First-principles data

According to transition-state theory on optB88-vdW//r2SCAN+rVV10, the reaction [C5H7O2]* + Ru(chd)(CO)3 → [C5H7O2]Ru(chd)(CO)2* + CO (Ru(chd)(CO)3 = tricarbonyl(1,3-cyclohexadiene)ruthenium) at a full inhibitor layer of acetylacetone (enol) (bound by Hacac → C5H7O2* + ½ H2; 2.7 per nm²), less one molecule per cell, on clean (111) facet of Cu (1.48 nm² cell, gas at 10 Pa) (remark: not checked against measurements; from a constrained structure, not a true saddle; with estimated vibrations) has a log10(k/s⁻¹) from the adsorbed state at 250 °C of 2.0.
According to r2SCAN+rVV10, the reaction WF6 → WF5* + F* at a full inhibitor layer of bis(dimethylamino)dimethylsilane (bound by SiMe2(NMe2)2 → SiC4H12N* + C2H6N*; 1.3 per nm²), less one molecule per cell, on bare W(110) (1.48 nm² cell) (remark: not checked against measurements) has a TS energy relative to separated reactants of -2.43 eV, an activation barrier relative to the adsorbed state of 0.53 eV and a transition-state destabilization by the inhibitor (positive if raised), inhibited minus uninhibited surface at their respective best sites of -0.33 eV.
At the rev-vdW-DF2//r2SCAN+rVV10 level, the reaction HfCp(NMe2)3 → Hf(C5H5)(NMe2)2* + NMe2* (HfCp(NMe2)3 = (cyclopentadienyl)tris(dimethylamido)hafnium) on pristine amorphous HfO2 (1.19 nm² cell) (remark: not checked against measurements; one patch of a glass that a learned potential made) shows a ΔE, separated reactants → adsorbed products, annealed surface of -3.53 eV.
At the optB88-vdW//r2SCAN+rVV10 level, the reaction GaMe3 → GaMe2* + Me* (GaMe3 = trimethylgallium) at a full inhibitor layer of butanethiol (bound by BuSH → C4H9S* + ½ H2; 5.6 per nm²) on clean (100)-oriented TiN surface (1.78 nm² cell) (remark: not checked against measurements; from a constrained structure, not a true saddle; its electronic state is in doubt; the inhibitors move aside, over an unknown barrier; the reference layer relaxed to a lower form) shows an activation barrier relative to the adsorbed state of 3.77 eV.
According to transition-state theory on optB88-vdW//r2SCAN+rVV10, the reaction C9H22NO3Si* → C9H21NO3Si + H* at a full inhibitor layer of (3-aminopropyl)triethoxysilane (bound by APTES → SiC9H22NO3* + ½ H2; 1.3 per nm²) on bare Ru(0001) (1.57 nm² cell) (remark: r2SCAN+rVV10 missed its lab check on layers' densities and losses; faster ways of decomposing weren't searched; the loss may only thin the layer) has a log10(net TOF / s⁻¹) at 150 °C, without competing reactions of -15.0, a log10(net TOF / s⁻¹) at 250 °C, without competing reactions of -7.7, a log10(net TOF / s⁻¹) at 350 °C, without competing reactions of -2.9 and a log10(net TOF / s⁻¹) at 450 °C, without competing reactions of 0.6.
At the r2SCAN+rVV10 level, the reaction O-H* + Ni(dmap)2 → O-Ni(dmap)* + Hdmap (Ni(dmap)2 = bis(1-dimethylamino-2-propoxo)nickel) on methylated amorphous SiO2 (a model of SiOCH), with 2.8 Si-CH3 and 1.4 OH per nm² (1.45 nm² cell) (remark: one patch of a glass that a learned potential made; the slab may have a lower form) shows a d_Ni-O (new bond, product state) of 1.80 Å.
According to optB88-vdW//r2SCAN+rVV10, the reaction MoO2Cl2 → MoO2Cl* + Cl* at a full inhibitor layer of 3-hexyne (bound by hexyne + H* → C6H11*; 2.8 per nm²) on wurtzite CoO(0001) with 5.7 bridging OH per nm² (a model of native cobalt oxide) (1.40 nm² cell) (remark: not checked against measurements; other bonds change too; this method nearly closes the oxide's gap) has a reaction energy to the adsorbed products, relative to the separated reactants of -1.16 eV.
According to transition-state theory on optB88-vdW//r2SCAN+rVV10, the reaction O-H* + InCp → O-In* + CpH (InCp = (cyclopentadienyl)indium) at a full inhibitor layer of aniline (bound by aniline + OH* → C6H6N* + H2O; 4.5 per nm²) on amorphous Al2O3 with 7.2 OH/nm² (1.11 nm² cell, gas at 10 Pa) (remark: not checked against measurements; one patch of a glass that a learned potential made; the slab has a lower form; with estimated vibrations) has a log10(net TOF / s⁻¹) at 150 °C, without competing reactions of -18.7, a log10(net TOF / s⁻¹) at 250 °C, without competing reactions of -15.1 and a log10(net TOF / s⁻¹) at 350 °C, without competing reactions of -12.6.
According to r2SCAN+rVV10, the reaction N-H* + Mn(iPr-amd)2 → N-Mn(iPr-amd)* + HiPr-amd (Mn(iPr-amd)2 = bis(N,N'-diisopropylacetamidinato)manganese) on amorphous Si3N4 surface with 4.3 NH2 nm⁻² and 4.3 NH nm⁻² (2.33 nm² cell) (remark: one patch of a glass that a learned potential made; the slab has a lower form) has a Bader partial charge on the reacting H atom in the transition-state structure of 0.51 e and a Bader partial charge on the reacting Mn atom in the transition-state structure of 1.43 e.
At the transition-state theory on rev-vdW-DF2//r2SCAN+rVV10 level, triisobutylaluminium adsorbed on a full inhibitor layer of butanethiol (bound by BuSH → C4H9S* + ½ H2; 5.9 per nm²), less one molecule per cell, on bare Mo(110) (1.54 nm² cell, gas at 10 Pa) (remark: not checked against measurements; with estimated vibrations) shows a log₁₀ of the equilibrium fractional surface coverage of the undissociated molecule at 250 °C, reactions excluded of -10.1.
At the HSE06-D3(BJ)//r2SCAN+rVV10 level, the reaction MoO2Cl2 → MoO2Cl* + Cl* at a full inhibitor layer of aniline (bound by aniline + OH* → C6H6N* + H2O; 4.9 per nm²) on hydroxylated (0001) face of hexagonal wurtzite ZnO with OH in bridging positions at 5.6 groups per nm² (1.44 nm² cell) (remark: not checked against measurements; a surface atom is drawn up, over an unknown barrier; the polar slab has an unscreened field) shows a reaction energy to the adsorbed products, relative to the separated reactants of 0.31 eV.
According to transition-state theory on optB88-vdW//r2SCAN+rVV10, tetrakis(dimethylamido)hafnium adsorbed on a full inhibitor layer of butanethiol (bound by BuSH + OH* → C4H9S* + H2O; 3.8 per nm²) on amorphous RuO2 film on Ru(0001) bearing 3.8 OH/nm² (model of the native oxide on Ru) (1.57 nm² cell) (remark: not checked against measurements; its electronic state is in doubt; one patch of a glass that a learned potential made; with estimated vibrations) has an Arrhenius activation energy Ea,des for desorption of the intact molecule, T = 250 °C of 1.03 eV, a lg(k_des/s⁻¹), molecular desorption, T = 150 °C of 6.8, a lg(k_des/s⁻¹), molecular desorption, T = 250 °C of 9.2 and a lg(k_des/s⁻¹), molecular desorption, T = 350 °C of 10.8.
At the transition-state theory on r2SCAN+rVV10 level, the reaction HfCl4 → HfCl3* + Cl* at a full inhibitor layer of aniline (bound by aniline → aniline*; 1.3 per nm²), less one molecule per cell, on clean (111) facet of Ir (1.59 nm² cell, gas at 10 Pa) (remark: not checked against measurements; the product can fall back, so it assumes a further step that takes 1 s; with estimated vibrations) shows a log10(net TOF / s⁻¹) at 150 °C, without competing reactions of -3.1, a log10(net TOF / s⁻¹) at 250 °C, without competing reactions of -2.4 and a log10(net TOF / s⁻¹) at 350 °C, without competing reactions of -1.8.
At the r2SCAN+rVV10 level, the reaction [C4H9S]* + Hf(NMe2)4 → NMe2* + [C4H9S]Hf(NMe2)3 (Hf(NMe2)4 = tetrakis(dimethylamido)hafnium) at a full inhibitor layer of butanethiol (bound by BuSH → C4H9S* + H*; 2.5 per nm²), less one molecule per cell, on clean (100)-oriented TiC surface (1.21 nm² cell) (remark: not checked against measurements; crowded by its periodic images; from a constrained structure, not a true saddle) shows an activation barrier relative to the adsorbed state of 1.46 eV.
At the transition-state theory on r2SCAN+rVV10 level, the reaction MoCl5 → MoCl4* + Cl* at a full inhibitor layer of bis(dimethylamino)dimethylsilane (bound by SiMe2(NMe2)2 → SiC4H12N* + C2H6N*; 1.3 per nm²) on distorted bare cubic TaN(100) surface (1.54 nm² cell, gas at 10 Pa) (remark: not checked against measurements; its electronic state is in doubt; the ideal slab's distortion is peculiar to this cell; with estimated vibrations) shows an activation energy for reaction out of the adsorbed state from the Arrhenius equation at 400 °C of 1.34 eV, a log10 of the first-order pre-exponential factor for reaction of the adsorbed species in s⁻¹ at 400 °C of 13.2, a log10(k/s⁻¹) from the adsorbed state at 400 °C of 3.1, a log10 of the rate constant of the reverse reaction in s⁻¹ at 400 °C of 7.0 and a log10 of the forward rate per site in s⁻¹ at 400 °C, ignoring the reverse reaction of 3.1.
At the ωB97M-V//r2SCAN+rVV10 level, the reaction Ru(dmpd)* + H2 → RuH(dmpd)* + H* (with that H on an atom that held the fragment) on hydroxylated monoclinic ZrO2(-111), with 4.5 bridging OH per nm², carrying the product of O-H* + Ru(dmpd)2 → O-Ru(dmpd)* + Hdmpd (1.33 nm² cell) (remark: not checked against measurements; includes a rearrangement of the surface; the precursor's own reaction is doubtful) shows an activation barrier relative to the adsorbed state of 0.84 eV.
At the r2SCAN+rVV10 level, the reaction MoOCl(μ-O)* + H2 → MoHO(μ-O)* + HCl on Si(100)-(2×1), with one H on each dimer atom, carrying the product of Si-H* + MoO2Cl2 → Si-MoO2Cl* + HCl (with one of its O inserted into a bond of the surface) (1.18 nm² cell) (remark: not checked against measurements; the precursor's own reaction is doubtful) shows a ΔE_des (gaseous product) of 0.58 eV.
At the transition-state theory on HSE06-D3(BJ)//r2SCAN+rVV10 level, the reaction C4H12NSi* + H2 → C4H13NSi + H* at a full inhibitor layer of bis(dimethylamino)dimethylsilane (bound by SiMe2(NMe2)2 + H* → SiC4H12N* + C2H7N; 2.0 per nm²) on OH-terminated a-MoO3 (4.1 OH/nm²) as a model for molybdenum native oxide (1.46 nm² cell, gas at 10 Pa) (remark: r2SCAN+rVV10 missed its lab check on layers' densities and losses; from a constrained structure, not a true saddle; one patch of a glass that a learned potential made; with estimated vibrations) shows a log10(net TOF / s⁻¹) at 150 °C, without competing reactions of -17.6, a log10(net TOF / s⁻¹) at 250 °C, without competing reactions of -13.5, a log10(net TOF / s⁻¹) at 350 °C, without competing reactions of -10.7 and a log10(net TOF / s⁻¹) at 450 °C, without competing reactions of -8.6.